gas-phase ligand exchange Si(CH3)3(N(CH3)2) + Zn(C2H5)2 → Si(CH2CH3)(CH3)3 + Zn(N(CH3)2)(C2H5) by PW6B95-D3(BJ)//ωB97X-D3(BJ) (remark: not checked against measurements) => activation enthalpy at 298 K (from separated reactants, singlet path) 115.3 kJ/mol
monoclinic ZrO2(010) between TiN(001) electrodes with 5.5 more O per nm², O atom (bonded to 1 H at 0.97 Å, 1 Ti at 2.06 Å and 1 Zr at 2.12 Å; bonded to the added H; 1.9 Å into the monoclinic ZrO2(010) from the electrode's outer plane) at interstitial H (2.0 Å into the monoclinic ZrO2(010) from the electrode's outer plane) in a stack by LAK ΔSCF on r2SCAN geometries (remark: atoms' shifts narrowly missed their lab check; one small model of the interface; the shift's zero is unsure by a few tenths of an eV) => core-level O 1s binding-energy shift (relative to the mean line 3 to 5.5 Å from the metal in the monoclinic ZrO2(010) without the defect) 1.39 eV